When kesterite-type copper magnesium tin selenide is calculated with HSE06 + spin-orbit coupling, the undoped conductivity over relaxation time (600 K) is 0.00052 ×10¹⁸ per Ω m s and the undoped conductivity over relaxation time (900 K) is 0.020 ×10¹⁸ per Ω m s.
We ran r2SCAN + spin-orbit coupling on CuHfInS$_4$ in Imma, no. 74 (remark: The undoped crystal's own electrons and holes change the coefficient by 10 μV/K or more up to 10¹⁸ per cm³ at 600 K and up to 10¹⁹ at 900 K, and the second set's often at heavier doping and lower temperature too. Those values, of which some even have their sign reversed, hang on the gap, and on giving electrons and holes the same relaxation time. r2SCAN usually makes a gap too narrow. HSE06 gives these bands a gap of 1.29 eV) and found that its undoped conductivity over relaxation time (c, 300 K) is 2.8e-05 ×10¹⁸ per Ω m s, its undoped conductivity over relaxation time (c, 600 K) is 0.018 ×10¹⁸ per Ω m s and its undoped conductivity over relaxation time (c, 900 K) is 0.20 ×10¹⁸ per Ω m s.